Formula & System & Theory & Kinetic energy of the departing fragment along the normal (at 120.42 fs) [eV] & Kinetic energy of the departing fragment along the normal (at 151.15 fs) [eV] & Kinetic energy of the departing fragment along the normal (at 185.5 fs) [eV] & Kinetic energy of the departing fragment along the normal (at 226.62 fs) [eV] & Kinetic energy of the departing fragment along the normal (at 271.46 fs) [eV] \\
\hline
reconstructed clean m-HfO$_2$(001) surface, subsequently with O exchanged for 2 F (0.9 per nm²) & recoil ejection of HfF from the surface, one trajectory at a recoil energy of 18.98 eV, collective outward-normal kick to HfF including bridging ligands, 5 Hf-O and 1 F-Hf surface bonds, Hf 1.20 Å below the highest atom, 1.06 nm² cell, 0 K, departing species defined as the kicked atoms and any ligands hanging on them, excluding any that split off & r2SCAN molecular dynamics & 3.27 & 2.29 & 1.96 & 1.35 & 1.45 \\